Simulation summary

Calculations on rhombohedral ordered K<sub>3</sub>Ta<sub>0.5</sub>Nb<sub>0.5</sub>Se<sub>4</sub> [R3, rhombohedral] with GGA-PBE yield an E<sub>form</sub> of -1.14 eV per atom.

Calculations on monoclinic Si<sub>2</sub>CGe [Pm, monoclinic] (uniaxial strain ∥ [001]: +0.8%) with GGA-PBEsol yield an average volume per atom of 15.4 A^3/atom.

With MS2, we obtain for trigonal CdSiAsI [P3m1, trigonal] a calculated bandgap of 0.00 eV.

Calculations on half-Heusler MgLiP [F-43m, cubic] (uniaxial strain ∥ [110]: +0.5%) with PET-OMat-S (machine-learned potential) yield an average volume per atom of 18.1 A^3/atom.

With revPBE, we obtain for tetragonal ordered Sn<sub>0.0625</sub>Ge<sub>0.0625</sub>Si<sub>0.875</sub> [P-42m, tetragonal] a calculated smallest direct gap of 0.346 eV.

Calculations on ScGaAl2N4 [Pm] (+3% biaxial strain in the (010) plane) with GGA-PBEsol yield a static dielectric constant of 11.2.

With GGA-PBEsol, we obtain for trigonal ordered Mg<sub>0.5</sub>Zn<sub>0.5</sub>O [P3m1, trigonal] (P3m1 site ordering, fraction of unlike pairs = 50%) a relative energy taking the P3m1 atomic ordering with 33% unlike-species pairs as zero of -2.612 meV/atom.

With GGA-PBEsol, we obtain for a two-dimensional crystal of MoCrO<sub>6</sub> (biaxial in-plane strain ε = +0.5%) (remark: doubtful) a CBM depth below vacuum of 7.45 eV.